monoclinic Nb2Mg2S7 (#12)
functional: SevenNet-0 (machine-learned potential)
E_form: -0.94 eV per atom

BeSiP2 (I-42d)
functional: SOGGA
remark: doubtful: it includes the strain energy of another functional's geometry
E_form: -0.34 eV per atom